Task: estimate the LAK with a full core hole on r²SCAN geometries result for an O atom (neighbours Zn at 1.97 Å (which has 4 O), Zn at 2.09 Å (5 O), In at 2.10 Å (5 O), In at 2.18 Å (6 O)) in amorphous 2:1:2 indium-gallium-zinc oxide (undefected host, quenched structure no. 7, broadening width 1 eV, energies corrected to reproduce the experimental peak in ZnO) (remark: not checked against measurements; a learned potential made the glass).
Answer: O K-edge XAS peak cross-section (1st of 2 peaks) 0.94 Mb and peak absorption cross section at the oxygen K edge (2nd peak out of 2) 0.67 Mb

Q: What does r²SCAN with half a core hole give for an O atom (neighbours Zn at 1.96 Å (which has 5 O), In at 2.12 Å (6 O), In at 2.17 Å (6 O), In at 2.42 Å (6 O)) in amorphous In-Zn-O with In:Zn = 2:1 (undefected host, quenched structure no. 8, broadening width 1 eV, energies corrected to reproduce the experimental peak in ZnO) (remark: not checked against measurements; a learned potential made the glass)?
A: The O K-edge XAS peak cross-section (1st of 4 peaks) is 1.03 Mb, the peak absorption cross section at the oxygen K edge (2nd peak out of 4) is 0.66 Mb, the O K-edge absorption cross section at the 3rd of 4 peaks is 1.11 Mb and the cross section at the 4th of 4 maxima in the O K-edge XANES is 0.54 Mb.

Task: estimate the r²SCAN with half a core hole result for the mean spectrum of 8 random O atoms in amorphous In-Ga oxide (In:Ga = 2:1) (defect-free, quenched sample 5, 1 eV broadening, energy scale calibrated to ZnO's measured peak) (remark: not checked against measurements; a learned potential made the glass).
Answer: O K-edge XAS peak cross-section (1st of 2 peaks) 1.02 Mb and peak absorption cross section at the oxygen K edge (2nd peak out of 2) 0.85 Mb

Q: What does r²SCAN with half a core hole give for an O atom (neighbours In at 2.08 Å (which has 5 O), In at 2.09 Å (4 O), In at 2.18 Å (6 O); 2.61 Å from the defect) at an O vacancy (charge 0; the missing O was bonded to 3 In and 1 Zn; nearest metals In at 1.7 Å, Zn at 1.9 Å, In at 2.5 Å, In at 2.6 Å and In at 3.2 Å) in amorphous In-Ga-Zn oxide (In:Ga:Zn = 2:1:3) (1 eV broadening, energy scale calibrated to ZnO's measured peak) (remark: not checked against measurements; a learned potential made the glass; includes a lasting rearrangement of the glass)?
A: The O K-edge XAS peak cross-section (1st of 3 peaks) is 0.85 Mb, the peak absorption cross section at the oxygen K edge (2nd peak out of 3) is 0.72 Mb and the O K-edge absorption cross section at the 3rd of 3 peaks is 0.75 Mb.